DFT results

According to SevenNet-l3i5 (machine-learned potential), Cd3HgS2Te2 [P3m1, No. 156] (at the lattice parameters of HgZn3S2Te2) (remark: without LO-TO splitting) has a highest-frequency Γ mode without LO–TO splitting of 310 cm^-1.
According to PBEsol, BaSb2O6 [P4/mmm, No. 123] ((001) biaxial strain, ε = -2%) (remark: without LO-TO splitting) has a highest-frequency Γ mode without LO–TO splitting of 880 cm^-1.